Calculations on a (11-20) slab of La1 N5 Y4 in R-3m, #166 (film thickness 5.3 Å) with PBE yield a surface energy of 2.2 J m⁻².
Calculations on a (11-20) slab of ordered TaAs0.5P0.5 in P-6m2, #187 (film thickness 6.7 Å) with SevenNet-l3i5 (machine-learned potential) yield a surface energy of 1.9 J m⁻².
Calculations on a (11-20) slab of sudburyite (palladium antimonide) (film thickness 8.1 Å) with PET-OMAD-S (machine-learned potential) yield a surface energy of 0.9 J m⁻².
Calculations on the (100) surface of PdNiGe2 in Pmn21 (5.3 Å film) with PBE (remark: doubtful: it includes the strain energy of another functional's geometry) yield a surface energy of 1.2 J m⁻².
With PBEsol, we obtain for the (110) surface of B2 RhAl in Pm-3m (12.7 Å film) (remark: doubtful: it includes the strain energy of another functional's geometry) a surface energy of 2.2 J m⁻².
Calculations on a (001) slab of bismuth disulfide (BiS2) in C2/m, #12 (film thickness 13.2 Å) with r2SCAN yield a surface energy of 0.2 J m⁻².
Calculations on a (001) slab of FeSi-type RuGe (film thickness 4.8 Å) with LAK (remark: doubtful: it includes the strain energy of another functional's geometry) yield a surface energy of 1.0 J m⁻².
Calculations on the (001) surface of fcc La in Fm-3m (5.1 Å film) with CHGNet 0.3.0 (machine-learned potential) yield a surface energy of 0.5 J m⁻².
With PBEsol, we obtain for a (001) slab of chromium diantimonide (CrSb2) in Pnnm, #58 (film thickness 4.7 Å) (remark: not the ground state) a surface energy of 0.9 J m⁻².
With PBEsol, we obtain for a (001) slab of cotunnite-type barium hydride (film thickness 11.6 Å) a surface energy of 0.5 J m⁻².
With PBEsol, we obtain for a (11-20) slab of ordered AlP0.5Sb0.5 in P3m1, #156 (film thickness 8.2 Å) a surface energy of 0.5 J m⁻².
With SevenNet-l3i5 (machine-learned potential), we obtain for a (010) slab of Hf1 N3 Ti1 Zr1 in Imm2, #44 (film thickness 4.4 Å) a surface energy of 1.3 J m⁻².
With PBE, we obtain for a (100) slab of ordered Mg0.5Zn0.5Te in Pmn2_1, #31 (film thickness 6.7 Å) a surface energy of 0.2 J m⁻².
With MACE-MPA-0 (machine-learned potential), we obtain for a (110) slab of Mo1 N1 W1 in Imma, #74 (film thickness 7.5 Å) a surface energy of 2.3 J m⁻².
With PBEsol, we obtain for a (11-20) slab of CuPt-ordered Ga0.5Al0.5As (film thickness 16.1 Å) a surface energy of 0.8 J m⁻².
With r2SCAN, we obtain for the (110) surface of Heusler LiPd2Ge in Fm-3m (10.6 Å film) a surface energy of 0.9 J m⁻².
Calculations on the (11-20) surface of NiCo2SiGe in P3m1 (7.6 Å film) with PET-OMat-S (machine-learned potential) yield a surface energy of 1.7 J m⁻².
Calculations on a (11-20) slab of ordered Cd0.5Zn0.5Te in P3m1, #156 (film thickness 6.6 Å) with r2SCAN yield a surface energy of 0.2 J m⁻².
With PBEsol, we obtain for a (100) slab of Cu1 Ni1 in C2/m, #12 (film thickness 16.2 Å) a surface energy of 2.0 J m⁻².
Calculations on the (001) surface of stishovite (SiO2) in P42/mnm (9.4 Å film) with BKS (force field) yield a surface energy of 4.3 J m⁻². As measured, SiO2 (amorphous) has a mean surface energy of 0.259 J/m² (296 K, surface enthalpy, dried precipitated silica gel, heat of solution calorimetry).
Calculations on a (111) slab of In2 Pt1 in Fm-3m, #225 (film thickness 14.9 Å) with WC (remark: doubtful: it includes the strain energy of another functional's geometry) yield a surface energy of 0.9 J m⁻².
With LDA, we obtain for a (001) slab of ordered Hf0.5Ti0.5Si2 in C2/m, #12 (film thickness 6.4 Å) (remark: doubtful: it includes the strain energy of another functional's geometry) a surface energy of 2.0 J m⁻².
Calculations on the (0001) surface of hcp Sc in P63/mmc (12.7 Å film) with PET-OMAD-S (machine-learned potential) yield a surface energy of 1.2 J m⁻².
With PBE+rVV10L, we obtain for a (001) slab of C1 N2 Nb2 V1 in I4/mmm, #139 (film thickness 20.0 Å) (remark: doubtful) a surface energy of 0.8 J m⁻².
Calculations on the (100) surface of SnPbSeTe in P4/nmm (4.4 Å film) with LAK (remark: doubtful: it includes the strain energy of another functional's geometry) yield a surface energy of 0.1 J m⁻².
With PBEsol, we obtain for a (11-20) slab of As1 Cd1 Hg1 I1 in R3m, #160 (film thickness 6.9 Å) (remark: doubtful: it includes the strain energy of another functional's geometry) a surface energy of 0.2 J m⁻².
With r2SCAN, we obtain for a (11-20) slab of Al2 C1 S1 in R3m, #160 (film thickness 6.9 Å) (remark: doubtful: it includes the strain energy of another functional's geometry) a surface energy of 1.3 J m⁻².
With PBE, we obtain for the (001) surface of TaNb2C3 in Immm (14.3 Å film) a surface energy of 3.0 J m⁻².
With PBE, we obtain for a (11-20) slab of Ca1 S1 Sr1 Te1 in R3m, #160 (film thickness 6.6 Å) a surface energy of 0.7 J m⁻².
Calculations on a (100) slab of molybdenum diphosphide (MoP2) in C2/m, #12 (film thickness 14.9 Å) with MACE-MPA-0 (machine-learned potential) yield a surface energy of 1.5 J m⁻².
Calculations on a (010) slab of As1 B2 N1 in C2/m, #12 (film thickness 5.3 Å) with PET-OMAD-S (machine-learned potential) yield a surface energy of 0.8 J m⁻².
Calculations on a (10-10) slab of hexagonal close-packed palladium (film thickness 18.8 Å) with MEAM (force field) yield a surface energy of 1.4 J m⁻². Experiment gives Pd (fcc, Fm-3m) a mean surface energy of 2.1 J/m².